We ran r2SCAN+rVV10//rev-vdW-DF2 on the reaction H2* → 2 H* on Ru(0001) precovered with 2.9 tmm per nm² (1.02 nm² cell, tmm: trimethylenemethane) (remark: the same calculation in rev-vdW-DF2 missed its lab check on clean surfaces' barriers) and found that its reverse activation barrier from the separately adsorbed products is 0.65 eV, its ETS relative to the gas-phase reactant is -0.40 eV and its difference in gas-referenced transition-state energy between the covered and clean surfaces (covered − clean) is 0.27 eV.